Calculated properties

Br8 Cs1 Rb3 (space group Cm)
functional: DFT-PBEsol
calculated bandgap: 1.89 eV

Co1 Ir1 Nb1 Ru1 (space group Pmmm), under an applied pressure of 3 GPa
functional: hybrid DFT (HSE06)
calculated bandgap: 0.00 eV